h-BN (space group P63/mmc, #194), silicon–vacancy defect pair (Si_B–V_N), at the measured lattice, charge -1, spin 1/2, about C2 symmetry, nucleus: B with 3 N at 1.42 to 1.44 Å, 2.68 Å from the atom with the most spin, mean of 2 alike by r2SCAN on HSE06 geometries (remark: in a test radical the isotropic part was over 25% off the all-electron value) -> isotropic ¹¹B hyperfine coupling a 2.40 MHz, axial ¹¹B hyperfine coupling b (A∥ = a + 2b) 1.03 MHz